Computed values

Compound  Symmetry  Case  Method  Remark  Result
boron-doped wurtzite AlN (16.7% of cation sites) with dopants filling consecutive basal planes in turn  -  unstressed, Al40B8N48 simulation cell, collective (uniform) polarization switching through a layered hexagonal intermediate structure  DFT-r2SCAN  not checked against measurements  transition-state energy for polarization switching, relative to the initial polar state 375.5 meV per formula unit; E_reversed − E_initial (dopants fixed in place) -0.1 meV per formula unit
amorphous InGaO_x (In/Ga = 1/5)  -  Ga atom (neighbours O at 1.82, 1.83, 1.84 and 1.88 Å; nearest metal Ga at 3.03 Å; 3.05 Å from the defect) at interstitial H (charge 0; as H on metal; nearest metals Ga at 2.1 Å, Ga at 2.1 Å, Ga at 2.6 Å, Ga at 3.0 Å and Ga at 3.1 Å)  LAK on r2SCAN geometries  a learned potential made the glass; the isotropic part lacks core polarization; this form is never the stable one in HSE06  a_iso for ⁶⁹Ga -23.6 MHz; principal value of A(⁶⁹Ga) with the smallest magnitude -22.1 MHz; intermediate-magnitude ⁶⁹Ga A-tensor principal component -24.1 MHz; ⁶⁹Ga HFC tensor principal value of greatest magnitude -24.6 MHz
gas-phase dissociative electron attachment e⁻ + SiF2(OEt) → SiF(OEt) + F⁻  -  -  ωB97M-V//ωB97X-D3(BJ)  not checked against measurements  Eth (thermochemical, 0 K) 0.96 eV
isolated yttrium adatom on an unsupported 2H-MoTe2 monolayer  -  -  r2SCAN+rVV10  a further charge may be stable  stable defect charge q (EF = midgap) 1 e
bare Ru(0001) vs. methylated a-SiO2 as a SiOCH model (2.8 nm⁻² Si-CH3, 1.4 nm⁻² OH)  -  initial uptake of bis(ethylcyclopentadienyl)ruthenium after the inhibitor 1,3-dimethylimidazol-2-ylidene (100 Pa; a layer with a one-molecule gap in each cell wherever it stays), partial pressure of the precursor: 10 Pa  transition-state theory on r2SCAN+rVV10 (no better than guessing on published processes)  this method missed its lab check on sticking probabilities; first steps on ideal surfaces, not a film's selectivity; one patch of a glass that a learned potential made; the limits are for a further step that takes 1 s or no time; the slab may have a lower form; this approach missed its lab check on selectivity; uptake on Ru(0001) is rough; uptake on SiOCH may be too high  lower limit of the common logarithm of the Ru(0001)-to-SiOCH uptake-rate ratio at 150 °C 16.1; upper end of the range of log10(rate on Ru(0001) / rate on SiOCH) for uptake at 150 °C 20.0
normal Zn-O bond near the interface of a-SiO2 on a-InGaZnO4  -  0.6 Å into the amorphous SiO2 from interface 1, total charge 0, reaction: Zn-O + H2 → Zn-H + H-O  HSE06 + transition-state theory with a kT/h prefactor  one path at one site in one model; the bonds that change differ from those named; not checked against measurements  common logarithm of the forward rate coefficient in s⁻¹, with zero-point correction, at 125 °C -19.4; common logarithm of the forward rate coefficient in s⁻¹, with zero-point correction, at 400 °C -6.0; base-10 logarithm of the reverse rate constant (s⁻¹) including zero-point energy at 125 °C 9.1; base-10 logarithm of the reverse rate constant (s⁻¹) including zero-point energy at 400 °C 10.9
amorphous HfO2 with 6.7 OH per nm²  -  reaction [C4H9O3P]H* + Ru(EtCp)2 → [C4H9O3P]Ru(EtCp)* + EtCpH (Ru(EtCp)2 = bis(ethylcyclopentadienyl)ruthenium) at a full inhibitor layer of butylphosphonic acid (bound by BuPO3H2 + OH* → PC4H10O3* + H2O; 3.3 per nm²), less one molecule per cell,, 1.19 nm² cell, gas at 10 Pa  transition-state theory on optB88-vdW//r2SCAN+rVV10  not checked against measurements; from a constrained structure, not a true saddle; one patch of a glass that a learned potential made; with estimated vibrations  lg(k/s⁻¹) for the reaction starting from the adsorbed state, 250 °C -15.0
a-InGaZnO4 at a low density of 5.24 g/cm³  -  O atom (neighbours Zn at 1.87 Å (which has 4 O), Zn at 1.97 Å (4 O), In at 2.06 Å (5 O); 2.54 Å from the defect) at interstitial H (charge 0; as H on metal; nearest metals Zn at 1.7 Å, In at 2.2 Å, Zn at 2.5 Å, Ga at 2.8 Å and In at 3.1 Å)  HSE06 on r2SCAN geometries  a learned potential made the glass; the structure isn't a minimum in HSE06; this form is never the stable one in HSE06  s-like net spin within the atom's PAW radius 0.004 electrons; p component of the local spin magnetization in the PAW sphere 0.088 electrons
SiO2 (amorphous, dried, strained exposed Si, 1.4 free OH/nm²)  -  methylsilane adsorbed, 1.45 nm² supercell  transition-state theory on HSE06-D3(BJ)//r2SCAN+rVV10  not checked against measurements; one patch of a glass that a learned potential made; the slab has a lower form  Arrhenius activation energy of molecular desorption at 250 °C 0.41 eV; common logarithm of k_des in s⁻¹ for the molecularly adsorbed species leaving intact at 150 °C 10.2; common logarithm of k_des in s⁻¹ for the molecularly adsorbed species leaving intact at 250 °C 11.2; common logarithm of k_des in s⁻¹ for the molecularly adsorbed species leaving intact at 350 °C 11.8; common logarithm of k_des in s⁻¹ for the molecularly adsorbed species leaving intact at 450 °C 12.2
free-standing (100) slab of antipolar orthorhombic (Pbca) ZrO2 with 7 cation layers  -  Miller indices referred to a 10.1 × 5.3 × 5.1 Å cell, clean surface  r2SCAN+rVV10  not checked against measurements  surface stress fxx (x along the 5.08 Å cell edge, tensile > 0) 0.69 N/m; surface stress f⊥ (perpendicular to the 5.08 Å cell edge, positive for tension) 3.72 N/m; absolute value of the shear surface stress τxy with x parallel to the 5.08 Å lattice vector 3.23 N/m
W_Ga near the a-Al2O3/a-InGa3Zn2O8 interface  -  in the amorphous InGa3Zn2O8, 6.3 Å away from interface 1  DFT-r2SCAN  one site in one model; shallow levels aren't counted; includes a wider rearrangement of the stack  q(EF = E_VBM), a-InGa3Zn2O8 3 e; equilibrium charge state at EF = EC in a-InGa3Zn2O8 2 e
acid-mediated hydrolysis of the silicon–fluorine bond by aqueous H3O⁺ on a halogen-etched silicon surface modeled as a SiH(SiH3)2–F cluster  -  associative pathway, 3 additional explicit waters, etchant concentration 1 mol/L  LC-ωPBE-D3(BJ)/SMD//B3LYP-D4  this method missed its lab check; no saddle was found, so a constrained structure stands in for it; probably too high, as the hydronium must stay beside the bond  ΔG‡(TS1) vs. separated reactants (Si–O formation, 25 °C) 71.2 kJ mol⁻¹
graphene-supported Ir_2 cluster  -  unreacted with the surface  r2SCAN+rVV10  this method missed its lab check  energy of the heaped or upright form less the flat-lying form -0.37 eV
P(OEt)3 adsorbed on hydroxylated α-Al2O3(0001), with 15.3 bridging OH per nm²  -  coverage 0.73 per nm², intact  ωB97M-V//r2SCAN+rVV10  not checked against measurements  adsorption energy (negative if bound) -1.09 eV
gas-phase reaction Al(CH3CH(CH2)CH3)2(iPr-amd) → Al(CH3CH(CH2)CH3)(iPr-amd)(CH3) + CH3CHCH2  -  iPr-amd: N,N'-diisopropylacetamidinate  r2SCAN-D4//PBE0-D3(BJ)  not checked against measurements  molar reaction enthalpy at 298 K 79.5 kJ mol⁻¹
the reaction AlH2Cl* → AlHCl* + H* on Al-terminated Al3Ta(110)  -  -  optB88-vdW//rev-vdW-DF2  the same calculation in rev-vdW-DF2 missed its lab check; the top lies below the separated reactants or products  reaction barrier measured from the adsorbed reactant 0.57 eV; TS energy vs. gas-phase reactant -1.50 eV
gaseous Rh(CO)4  -  name: tetracarbonylrhodium  ωB97M-V//ωB97X-D3(BJ)  not checked against measurements  IP_vert 7.34 eV; adiabatic IP 6.41 eV; EA (vertical) 1.89 eV; AEA 2.56 eV; VDE (anion) 3.34 eV
rhodium aluminide  Pm-3m  unsupported (100) film with a thickness of 0.74 nm, made, 5 atomic planes thick, aluminum outermost on each side  PBEsol + non-self-consistent spin-orbit coupling on rescaled r2SCAN geometries  functionals differ widely on its moments; run without spin, though it may be magnetic  Fermi-level DOS per atom 0.919 states/(eV atom)
O atom elimination from PtOF upon gas-phase electron capture to leave the PtF⁻ anion  -  -  r2SCAN-D4//ωB97X-D3(BJ)  not checked against measurements; a ground state's spin is unsure  Eth (thermochemical, 0 K) 2.40 eV
breakup of the free negative ion ZrOF⁻ into ZrO and F⁻ fragments  -  -  ωB97M-V//ωB97X-D3(BJ)  not checked against measurements; a ground state's spin is unsure; spin-contaminated  D(0 K) 4.43 eV
ruthenium  P6_3/mmc  Al–Al solute pair (both atoms on Ru lattice sites), separated by 2.74 Å, their lattice sites by 2.65 Å, 4 host atoms adjacent to both, 96-site supercell  DFT-r2SCAN  this method missed its lab check on indium's pairs in Cu and Ag; the interaction reaches far, so further shells and periodic images may matter  binding energy Eb (positive values indicate an attractive interaction) 0.079 eV
gas-phase reaction SnCl2(OH)2⁻ → SnCl2(OH) + OH⁻  -  -  ωB97M-V//ωB97X-D3(BJ)  not checked against measurements  D(0 K) 3.94 eV
wurtzite AlN with In on 12.5% of the cation sites and Gd on 12.5% of the cation sites  -  stress-free, one quasi-random Al36In6Gd6N48 cell, single domain  r2SCAN+rVV10  not checked against measurements  piezoelectric constant e33 1.59 C m⁻²; piezoelectric constant e31 -0.66 C m⁻²; piezoelectric constant e15 -0.41 C m⁻²; e31,f -1.27 C m⁻²
Ni_3/ML-WS2 (ML = monolayer)  -  unreacted with the surface  rev-vdW-DF2  the same calculation in r2SCAN+rVV10 missed its lab check  energy of the heaped or upright form less the flat-lying form 1.02 eV